Calculated properties

Within PBEsol, Sc2Co3RhSn2 [Fmmm] is found to have an excess enthalpy over a mechanical mixture of P4/mmm ScCo2Sn and P4/mmm ScRh2Sn of 16.93 meV per atom, a Hill-averaged Poisson ratio of 0.328, an aggregate compressional wave velocity VP of 5.241 km/s, a shear sound speed (polycrystalline) of 2.652 km/s and an elastic Debye temperature θD of 359.3 K.